DFT results

r²SCAN+rVV10 gives a free-standing (1̄01) slab of monoclinic (P21/c) Hf₀.₅Zr₀.₅O₂ with 8 cation layers (alternating planes of hafnium and zirconium, uptake of 3 HCl per 35 Å² cell on each face) (remark: not checked against measurements) a surface stress component parallel to the 5.21 Å lattice vector (positive = tensile) of 0.31 N/m, a diagonal component of the surface stress tensor perpendicular to the 5.21 Å lattice vector (tension taken as positive) of -3.56 N/m and an absolute in-plane shear surface stress parallel to the 5.21 Å cell edge of 0.02 N/m.
r²SCAN+rVV10 gives a free-standing (201) film of 8 cation layers cut from antipolar orthorhombic (Pbca) HfO2 (indexed on a 10.0 × 5.2 × 5.0 Å cell, bare) (remark: not checked against measurements) a surface stress component parallel to the 5.21 Å lattice vector (positive = tensile) of -1.14 N/m, a diagonal component of the surface stress tensor perpendicular to the 5.21 Å lattice vector (tension taken as positive) of 7.72 N/m and an absolute in-plane shear surface stress parallel to the 5.21 Å cell edge of 0.00 N/m.